DFT results

We ran MACE-MPA-0 (machine-learned potential) on Sr2TaNbN2O4 in P4cc and found that its bulk elastic modulus is 143 GPa.